Calculated properties

[PBEsol] CuMn4Ti5(110) (#123), 6.3 Å film (remark: doubtful): work function Φ = 4.51 eV
[PBEsol] La2FeCoO6 (R-3), (11-20) surface, 8.2 Å film: work function Φ = 4.68 eV